crystal, theory, remark, result, expt.
Au (001) on MgO (110) (rock salt structure), r2SCAN+rVV10, this method failed a lab check: a work of adhesion's change between two substrates, work of interfacial separation per unit area 1.38 J m-2; work of adhesion (capped at twice the metal surface energy) 1.38 J m-2; contact angle 91 degrees, "Au on MgO: work of adhesion 0.67 J/m² ((100) face, solid metal particles, ultrahigh vacuum, HRTEM particle shape)"
Ru₇B₃ (10-10) [P6₃mc] on top of TiAl₃ (101) [I4/mmm], r2SCAN+rVV10, -, interface separation energy 4.88 J m-2; minimum distance across the interface d_min 2.28 Å; ΔΦ (Ru₇B₃ relative to TiAl₃) 0.33 eV, -
Cu(001) on RuO2(101) (rutile structure), r2SCAN+rVV10, -, work of interfacial separation per unit area 2.03 J m-2; work of adhesion (capped at twice the metal surface energy) 2.03 J m-2; contact angle 90 degrees; film–substrate separation 1.57 Å, -
GaSe (0001) [P-6m2] on top of CaF₂ (111) [Fm-3m], r2SCAN+rVV10, -, interface separation energy 0.32 J m-2; minimum distance across the interface d_min 3.34 Å; interfacial dipole -0.27 eV, -
2L-Nb₂SiTe₄, r2SCAN+rVV10, this method failed a lab check: work of separation, separation work 0.32 J m-2, -
FeNi (101) [P4/mmm] on top of Fe₃C (010) [Pnma], r2SCAN+rVV10, -, interface separation energy 4.60 J m-2; minimum distance across the interface d_min 2.36 Å; ΔΦ (FeNi relative to Fe₃C) 0.41 eV, -
YSi₂ (10-10) [P6/mmm] on top of CaZrO₃ (010) [Pnma], r2SCAN+rVV10, this method failed a lab check: work of separation, interface separation energy 1.19 J m-2, -
WN (10-12) [P-6m2] on top of BaZnF₄ (010) [Cmc2₁], r2SCAN+rVV10, this method failed a lab check: work of separation, interface separation energy 0.94 J m-2, -